DFT results

compound & system & functional & remark & energy relative to O on the surface [eV] \\
\hline
O absorbed interstitially just under the (10$\bar{1}$1) surface of Ru & the most weakly bound atom of an adsorbed layer of 15.1 O atoms/nm² (10 per cell), with the others left on the surface, most stable site 2.15 to 4.3 Å deep & rev-vdW-DF2 & this method missed its lab check on pure metals & 2.32 \\
O incorporated interstitially just under the mixed Co–Si termination of CoSi$_2$(110) & the most weakly bound atom of an adsorbed layer of 4.9 O atoms/nm² (4 per cell), with the others left on the surface, most stable site 2.15 to 4.3 Å deep & BEEF-vdW on rescaled rev-vdW-DF2 geometries & the same calculation in rev-vdW-DF2 missed its lab check on pure metals & 2.42 \\
O absorbed interstitially just under the (111) surface of Pt & the most weakly bound atom of an adsorbed layer of 10.6 O atoms/nm² (5 per cell), with the others left on the surface, most stable site 2.15 to 4.3 Å deep & RPBE on rescaled rev-vdW-DF2 geometries & the same calculation in rev-vdW-DF2 missed its lab check on pure metals; the layer reconstructs the surface, and other reconstructions may be lower; a whole plane shifted sideways, so it may depend on the slab's size; metastable, as a structure with a displaced host atom lies lower & 1.71 \\